compound	symmetry	system	method	adsorption energy of whole CH4 in r2SCAN [eV]
Y<sub>12</sub>Ni<sub>6</sub>Cd	Im-3, cubic	(110) surface plane	r2SCAN	-0.19
chalcopyrite AgAlTe<sub>2</sub>	-	(110) surface plane	r2SCAN	-0.08